Calculated properties

A cesium vacancy defect in orthorhombic Cs2RbInP2 (Ibam) was studied in r2SCAN+rVV10 with HSE06 band edges (remark: further charges may be stable), where its acceptor ionization energy (0/−1) equals 0.35 eV and its trap depth E_c − E_t (0/−1) equals 1.21 eV.

An oxygen vacancy defect in tetragonal SrAu2O4 (I4_1/a) was studied in DD-RSH-CAM, where its acceptor ionization energy (0/−1) equals 2.87 eV, its trap depth E_c − E_t (0/−1) equals 1.34 eV, its trap level E_t − E_v (−1/−2) equals 3.67 eV and its trap depth E_c − E_t (−1/−2) equals 0.54 eV.

Al on Hf's site next to Ba on Hf's site in monoclinic HfO2 (P21/c) was studied in HSE06 (remark: the host may rearrange around Al_Hf–Ba_Hf(0); the host may rearrange around Al_Hf–Ba_Hf(-1)), where its acceptor ionization energy (0/−1) equals 0.84 eV and its trap depth E_c − E_t (0/−1) equals 4.85 eV.

A hydrogen interstitial in triclinic InGa7O12 (P-1) was studied in DD-RSH-CAM, where its trap level E_t − E_v (+1/0) equals 5.38 eV and its donor ionization energy (+1/0) equals 0.03 eV.